ZrRuFeSn (space group F-43m); MACE-MPA-0 (machine-learned potential); E_f -0.4 eV per atom
monoclinic Al3Ag5 (space group Cm), neutral Al monovacancy (V_Al) (next to 8 Ag and 4 Al), 32-atom host supercell, Ag-rich regime; PET-OMAD-S (machine-learned potential); energy of formation 0.7 eV
BaNb7O9 (space group P4/mmm), Zr substituting for Nb (site 3 of 3), 1 in 14; PBEsol+DMFT; long-time d-shell moment in the paramagnet (maximum over sites) 0.110 μ_B; largest instantaneous d-electron local moment 1.579 μ_B
LaPdGaAl2 (space group Imm2), (010) surface, 8.7 Å film; HSE12s+SOC; density of states N(E) averaged over approximately E_F ± 0.2 eV 0.574 states/eV per atom
monoclinic ordered In0.25Al0.75BAs2 (space group Cm); r²SCAN; unit cell dimension a 6.462 Å; lattice parameter b 3.731 Å; c-axis lattice parameter 25.12 Å
tetragonal AgNi4La2P3 (space group P-4m2), neutral Ag-on-Ni antisite (Ag_Ni) (site 3 of 3), 30-site supercell, all Δμ = 0 relative to the elemental phases; BEEF-vdW (remark: doubtful: it includes the strain energy of another functional's geometry); energy of formation 1.7 eV
tetragonal Pt3YP (space group I4mm), neutral Y-on-Pt antisite (Y_Pt) (12-fold site), 25-site supercell, all Δμ = 0 relative to the elemental phases; GGA-PBEsol; energy of formation 0.2 eV
Fe4Ni3 (space group P-1), neutral Fe vacancy (site 1 of 5), 28-atom cell, Fe-rich; PET-OMat-S (machine-learned potential); energy of formation 1.5 eV
tetragonal Pd3Hf5 (space group P4/mmm), (110) facet, 6.9 Å thick layer; HSE (remark: doubtful: it includes the strain energy of another functional's geometry); specific surface energy 1.9 J m-2
AcHO2 (space group P21/m), (100) surface, 13.0 Å film; HSEsol; calculated lowest direct bandgap 4.509 eV
hexagonal SnPd2Y (space group P6_3/mmc); PET-MAD-S 1.6 (machine-learned potential) (remark: without LO-TO splitting); highest Γ-point phonon frequency 179 cm^-1
GaTi2C MAX phase (space group P6_3/mmc), (11-20) facet, 7.6 Å thick layer; HSE; vacuum work function 3.0 eV